First-principles data

r2SCAN+U run on TiGeMoO6 (space group P-31c) finished: shear modulus = 82.9 GPa, Young's modulus = 223 GPa, Poisson ratio = 0.34, density = 5.56 g/cm³, hydrostatic bulk modulus = 234 GPa, universal anisotropy index = 0.31
r2SCAN+U run on monoclinic CoCuF6Sr (space group C2) finished: shear modulus = 22.6 GPa, Young's modulus = 61.0 GPa, Poisson ratio = 0.35, density = 4.20 g/cm³, hydrostatic bulk modulus = 68.6 GPa, universal anisotropy index = 2.0